crystal & space group & case & functional & remark & result \\
\hline
Ba$_2$UMnO$_6$ & No. 225 & W replacing U, site fraction 1/4 & PBEsol+U & - & theoretical HOMO-LUMO energy gap ΔE$_{HL}$ 0.709 eV \\
NiAs-type SnCu & - & Pd replacing Sn, site fraction 1/16 & DFT-HSE06 & - & energy of substitution 0.20 eV \\
Zr$_6$BiSb & No. 200 & neutral vacancy on the Sb sublattice, 32-atom simulation cell, with respect to the elemental phases & DFT-HSE06 & doubtful: it includes the strain energy of another functional's geometry & defect formation enthalpy ΔH$_f$ 4.71 eV \\
Nb9TeSe5 & Fmm2 & - & rev-vdW-DF2 & - & theoretical E$_g$ 0.00 eV \\
TaRh$_2$Ga & No. 123 & - & PET-OMat-S (machine-learned potential) & without LO-TO splitting & highest optical phonon frequency at Γ 212 cm-1 \\
La$_4$PtZn$_3$ & No. 123 & neutral antisite La on the Zn sublattice (14-fold site), calculated in a cell of 32 atoms & HSE03 & - & DOS near E$_F$ (about ±0.4 eV) 0.755 states/eV per atom \\
ScTiIrNi & F-43m & - & MACE-MPA-0 (machine-learned potential) & - & G$_{VRH}$ 34.46 GPa; Young's modulus E in the Hill approximation 96.62 GPa; elastic stiffness constant C$_{11}$ 189.6 GPa; elastic stiffness constant C$_{12}$ 152.0 GPa; elastic stiffness constant C$_{44}$ 51.65 GPa; polycrystalline Poisson's ratio ν (Hill average) 0.402 \\
L12 trinickel aluminide & - & - & PBEsol+DMFT & - & maximum PM-phase persistent d-shell moment 0.146 Bohr magnetons; largest instantaneous d-shell moment m$_{inst}$ 0.998 Bohr magnetons \\
Pb$_7$S$_3$Se$_2$Te$_2$ & No. 1 & I replacing Se (site 2 of 2), site fraction 1/4 & DFT-HSE06 & - & theoretical width of the largest electronic gap close to E$_F$ 0.909 eV; theoretical HOMO-LUMO energy gap ΔE$_{HL}$ 0.000 eV \\
Ta$_4$ZnC$_2$P & No. 187 & - & DFT-r2SCAN & - & DOS near E$_F$ (about ±0.4 eV) 0.297 states/eV per atom \\
NiPd$_3$Cu$_8$Si$_4$ & No. 71 & - & DFT-PBEsol & doubtful: the cell and its end members may not have kept one structure & mixing energy relative to NiCu$_2$Si and PdCu$_2$Si in the I4/mmm structure 3.317 meV/atom \\
CaNi$_4$Ge$_6$ & No. 121 & - & DFT-PBEsol & without LO-TO splitting & highest optical phonon frequency at Γ 312 cm-1 \\